Simulation summary

Sc₆Sb₂Te₃Se (C2/m) was studied in DFT (r2SCAN), where its wavelength (dip in reflectance) equals 580 nm and its reflectance (dip in reflectance) equals 31 %.
Within r2SCAN+rVV10, C₈H₁₂IN₃ (P1̄) is found to have a hole mass (at 7° from a) of 5.1 m_e and a hole mass (at 7° from the normal to the ac plane) of 16 m_e.
BaSc4Al5 (P4/mmm) was studied in DFT (r2SCAN), where its volume equals 21.7 Å³/atom.
Nd₅Co₁₉B₆ (P6/mmm) was studied in DFT (r2SCAN), where its nearest neighbours (Co–B) equals 2.06 Å, its nearest neighbours (Co–Co) equals 2.44 Å and its nearest neighbours (Nd–Co) equals 2.92 Å.
BaSr₂CrO₅ (I4/mcm) was studied in r2SCAN+U, where its gap slope with pressure equals -12.5 meV/GPa, its calculated gap slope with log volume equals 1.08 eV, its calculated least direct gap slope with log volume equals 0.63 eV, its log moment slope with log volume equals 0.08 and its hydrostatic bulk modulus equals 86.7 GPa.
Ca₂HfO₄ (Pbam) was studied in DFT (r2SCAN), where its elastic constant (C11) equals 268 GPa, its elastic constant (C12) equals 90.0 GPa, its elastic constant (C13) equals 63.8 GPa, its elastic constant (C22) equals 185 GPa, its elastic constant (C23) equals 89.6 GPa and its elastic constant (C33) equals 305 GPa.
Within DFT (r2SCAN), Sc4PdGa12 (Im-3m) is found to have a states at the Fermi level per eV per atom of its element (Sc 3d) of 0.35, a states at the Fermi level per eV per atom of its element (Pd 4d) of 0.063, a states at the Fermi level per eV per atom of its element (Ga 4s) of 0.044 and a states at the Fermi level per eV per atom of its element (Ga 4p) of 0.12.
C₁₂H₉Br₃N₂Zn (P1̄) was studied in hybrid DFT (HSE06), where its calculated least direct gap equals 2.78 eV and its calculated band gap with spin-orbit coupling equals 2.74 eV.